Simulation summary

[CCSD(T)//ωB97X-D3(BJ)] gas-phase dissociation SiMe3Cl → SiMe3 + Cl (remark: not checked against measurements): 0 K bond dissociation energy = 5.04 eV
[PBE0-D3(BJ)//ωB97X-D3(BJ)] gas-phase dissociation TaF4(OiPr) → TaF3(OiPr) + F (remark: not checked against measurements): 0 K bond dissociation energy = 5.94 eV
[B2GP-PLYP-D3(BJ)//ωB97X-D3(BJ)] bond scission in a free NbCl5(OH2) molecule to form NbCl5 and H2O (remark: not checked against measurements): 0 K bond dissociation energy = 0.63 eV
[CCSD(T)//ωB97X-D3(BJ)] the gas-phase dissociation IrCl3(OH) → IrCl3 + OH (remark: not checked against measurements): 0 K bond dissociation energy = 2.49 eV